{"formula": "AlB2-type ZrB2", "sg": "P6/mmm", "xc": "TPSS", "density of states within about 0.2 eV of the Fermi level [states/eV per atom]": 0.098}
{"formula": "Zn3CTe", "sg": "No. 47", "xc": "DFT-LDA", "density of states within about 0.2 eV of the Fermi level [states/eV per atom]": 0.208}
{"formula": "SnSi2C3", "sg": "P3m1", "xc": "DFT (PBE)", "density of states within about 0.2 eV of the Fermi level [states/eV per atom]": 0.294}
{"formula": "TaWMo2P4", "sg": "No. 25", "xc": "LAK", "density of states within about 0.2 eV of the Fermi level [states/eV per atom]": 0.345}
{"formula": "HfNiGeSi", "sg": "No. 6", "xc": "SCAN", "density of states within about 0.2 eV of the Fermi level [states/eV per atom]": 0.487}
{"formula": "MoReS3Te", "sg": "No. 156", "xc": "r2SCAN meta-GGA", "density of states within about 0.2 eV of the Fermi level [states/eV per atom]": 0.350}
{"formula": "Co2HfSi2", "sg": "No. 139", "case": "pressurized to 12 GPa", "xc": "DFT (PBEsol)", "density of states within about 0.2 eV of the Fermi level [states/eV per atom]": 0.450}
{"formula": "MnCo2Pd", "sg": "No. 99", "case": "+3% strain applied along the [110] axis", "xc": "optB86b-vdW", "density of states within about 0.2 eV of the Fermi level [states/eV per atom]": 0.806, "mean Fermi velocity [10⁵ m/s]": 2.718, "spin polarisation near the Fermi level [%]": -54.77, "largest spin moment on one atom [μB]": 3.475}